Simulation summary

crystal  symmetry  method  volume [Å³ per atom]
CaPb$_{2}$Te$_{3}$  Immm  PET-OMat-S (machine-learned potential)  34.7